Calculated properties

Calculations on Ag6InSb (I4/mmm) with PET-OMAD-S (machine-learned potential) yield a formation energy from the elements of 0.03 eV per atom.

With optB86b-vdW, we obtain for CoMnRuV (F-43m) (remark: doubtful: it includes the strain energy of another functional's geometry) a formation energy from the elements of -0.08 eV per atom.

With DFT-HSE06, we obtain for ScPdNi4 (F-43m) (remark: doubtful: it includes the strain energy of another functional's geometry) a formation energy from the elements of -0.32 eV per atom.

Calculations on CoTaV (P4/nbm) with r2SCAN+rVV10 yield a formation energy from the elements of -0.07 eV per atom.